First-principles data

When an Al(Zr) center in ZrO₂ (zirconium oxide) (space group P4₂/nmc, tetragonal) is calculated with DD-RSH-CAM (remark: this method missed its lab check), the highest stable charge is 3 e and the lowest stable charge is -1 e.